Calculated properties

compound  space group  case  method  result
ZrCoCuSi$_{2}$  F222  -  PBEsol+DMFT  maximum dynamically screened moment of a d shell in the paramagnetic state 0.326 μB; instantaneous d-shell moment (maximum over sites) 1.362 μB; quasiparticle mass renormalisation 1.344
Ba$_{3}$Mg$_{3}$In$_{2}$Ge  P-62m  -  PET-MAD-S 1.6 (machine-learned potential)  volume 32.4 Å3/atom
Hf$_{4}$ZrC$_{2}$N$_{3}$(100) surface  C2/m  4.7 Å thin film  DFT (PBEsol)  work function φ 4.00 eV
ScRuGa$_{5}$  P4/mmm  neutral antisite Ga on the Sc sublattice, supercell of 28 atoms  HSE06 hybrid DFT  electronic DOS in a window of about ±0.4 eV centered on the Fermi energy 0.362 states/eV per atom